Simulation summary

Q: What does DFT (PBEsol) give for HfS8Sn3 [Pmmm, #47]?
A: The E_form is -0.4 eV/atom.

Q: What does DFT (PBEsol) give for AlN5Sc2Y2 [I4mm, #107] (remark: doubtful: it includes the strain energy of another functional's geometry)?
A: The E_form is -1.9 eV/atom.

Task: estimate the DFT (PBEsol) result for ordered Na0.5Rb0.5Au [Fm-3m, #225].
Answer: calculated energy gap 0.0 eV

Task: estimate the DFT (PBE) result for hcp Mg [P6_3/mmc, #194].
Answer: electronic DOS in a window of about ±0.2 eV centered on the Fermi energy 0.400 states/eV per atom

Q: What does DFT (PBEsol) give for BInN2 [P-4m2, #115]?
A: The Debye temperature from elastic wave velocities is 650.4 K.

Task: estimate the PET-OMAD-S+D3(BJ) (machine-learned potential) result for C6PbSi5 [P31m, #157].
Answer: C44 125.2 GPa, VRH Poisson's ratio 0.200, longitudinal sound velocity v_l (polycrystalline) 8.805 km s⁻¹, transverse wave speed c_T in a polycrystalline solid 5.391 km s⁻¹ and Debye temperature from elastic wave velocities 792.7 K

Task: estimate the DFT (PBEsol) result for B8CrFe [P2/m, #10] (+2.4% biaxial strain in the (001) plane).
Answer: lattice parameter a 4.692 Å, b-axis lattice constant 2.993 Å, unit cell dimension c 5.324 Å, theoretical density 4.315 g/cm³, mean nearest-neighbor separation 1.776 Å and shortest B nearest-neighbour distance 1.702 Å

Task: estimate the DFT (PBEsol) result for AgAl2Cu [P-6m2, #187] (-1% biaxial strain in the (0001) plane).
Answer: mean atomic volume 15 A^3/atom

Q: What does LAK give for Cu5PdSn2 [Pm, #6] (+1% uniaxial strain along [100])?
A: The electronic DOS in a window of about ±0.2 eV centered on the Fermi energy is 0.282 states/eV per atom.

Q: What does DFT (PBEsol) give for CoLi6MnN4 [I222, #23] (-0.75% biaxial strain in the (001) plane) (remark: doubtful)?
A: The lattice parameter a is 4.596 Å, the b-axis lattice constant is 4.716 Å, the unit cell dimension c is 9.399 Å, the theoretical density is 3.449 g/cm³, the mean nearest-neighbor separation is 1.953 Å and the shortest Li nearest-neighbour distance is 2.002 Å.

Task: estimate the GW (G0W0 from PBEsol) result for GaN3Sc2 [I4/mmm, #139].
Answer: calculated direct gap E_g,dir 1.556 eV

Q: What does DFT-LDA give for CdNi3O4 [Pm-3m, #221] (-0.5% uniaxial strain along [111]) (remark: doubtful)?
A: The net spin moment is 0.0 μB/atom.